{"compound": "Ba3SrTi4O10", "space_group": "I4/mmm, no. 139", "method": "DFT-PBEsol", "elastic constant C13 [GPa]": 72.45, "elastic constant C33 [GPa]": 163.9, "elastic constant C44 [GPa]": 70.79, "largest spin moment on one atom [μB]": 0.096, "Poisson's ratio (Hill average)": 0.259, "longitudinal speed of sound in a polycrystal [km/s]": 6.440}